Ga2B4N3As3 in Amm2 was studied in rVV10, where its volume equals 15.7 Å³ per atom. Within DFT-PBEsol, Pb₃SnSeTe₂S in #25 (+1.6% biaxial strain in the (001) plane) is found to have a volume of 30.3 Å³ per atom. Within rev-vdW-DF2, N in C2/c is found to have an electron effective mass of 2.17 electron masses. Within DFT-PBEsol, SiN2 in Pa-3 (+2.4% biaxial strain in the (001) plane, other dimensions held) is found to have an energy relative to the unstrained cell of 21.14 meV/atom and a mean in-plane stress, positive in tension of 18.39 GPa. Within DFT-HSE06, RbFeO₆I in #149 (at 20 GPa) is found to have a largest spin moment on one atom of 1.852 μB. Ba₂AuS₂Br in #166 was studied in SCAN (remark: doubtful), where its hole mass (harmonic mean over directions) equals 2.921 m_e. Co2Pt2Ni3 in C2/m was studied in DFT-HSE06 (remark: doubtful: it relaxed to a cell whose proportions differ from the given one's by over 8%), where its formation energy equals -0.32 eV per atom. NbPt₇ in #225 was studied in DFT-HSE06 (remark: doubtful: it includes the strain energy of another functional's geometry), where its formation energy equals -0.36 eV per atom. PdPtB in P2/m (+1.5% biaxial strain in the (001) plane) was studied in PET-OMat-S (machine-learned potential), where its energy relative to the unstrained cell equals 2.764 meV/atom and its mean in-plane stress, positive in tension equals 2.122 GPa. Within PBEsol+DMFT, Co₂ZrSi₂ in #139 (-2% uniaxial strain along [100]) is found to have a largest lasting moment of a d shell in the paramagnet of 0.124 μB, a largest instantaneous moment of a d shell of 1.351 μB and a mass enhancement of the quasiparticles of 1.204. InB₂As₃ in #176 was studied in r²SCAN+rVV10, where its density of states within about 0.4 eV of the Fermi level equals 0.152 states/eV per atom. Within TM, ScAuGa in #187 is found to have a density of states within about 0.2 eV of the Fermi level of 0.612 states/eV per atom and a mean Fermi velocity of 4.700 10⁵ m/s. Within PET-OMat-S (machine-learned potential), LiZrIrSn in #216 is found to have a lowest optical phonon at the zone centre (negative if imaginary) of 145.5 cm⁻¹. L12 FePd₃ (-2.4% uniaxial strain along [110]) was studied in PBEsol+SOC, where its density of states within about 0.2 eV of the Fermi level equals 0.904 states/eV per atom, its largest spin moment on one atom equals 3.234 μB and its largest orbital moment on one atom, in size equals 0.075 μB. As measured, unstrained FePd3 (Cu3Au (L1_2) type, ordered, Pm-3m) has an ordered moment of 3 μB (for Fe, extrapolated to 0 K, neutron diffraction and magnetization). Within DFT-r2SCAN, NbVRu4Zn2 in P4/mmm (-1% uniaxial strain along [110]) is found to have a mean transverse strain of 0.311 %. Within DFT-r2SCAN, Pb₂TiSnO₆ in #225 is found to have a formation energy of -2.04 eV per atom.